Simulation summary

compound  symmetry  system  method  result
TiO2  P21/c  -  the learned potential PET-MAD, at its own relaxed structure and not DFT's  MLIP-optimized volume 10.28 Å³ per atom; formation energy from geometry optimization with a machine learning interatomic potential alone -3.327 eV/atom; energy relative to competing phases after MLIP-only relaxation 14 meV per atom
V2SiB2  P6_3/mmc  -  DFT-r2SCAN  shear modulus G 167 GPa; Young's modulus E 404 GPa
VOF2·H2O  Cm  bands: r2scan  DFT-r2SCAN  frontier d bandwidth Wd 1.39 eV; largest hopping integral in the frontier d bands 0.180 eV; effective lattice dimensionality set by the strong intersite hopping amplitudes 2; energy spread of the frontier d-orbital levels 0.00 eV
BeP2O6  C2/c  -  DD-r²SCANH  calculated band gap 11.29 eV
CsHgOF  P21/m  -  DFT-HSE06  enthalpy of formation -1.42 eV/atom
SrLuCuSe3  Cmcm  -  DFT-HSE06  calculated band gap 1.99 eV
Zr5Si3  I4/mcm  -  the RPA on formation and cohesion (on PBEsol's orbitals)  E_coh (RPA) 6.19 eV/atom
CaNi3  R-3m  -  DFT-PBEsol  D_calc 6.46 g/cc; DOS at EF 0.82 per eV per atom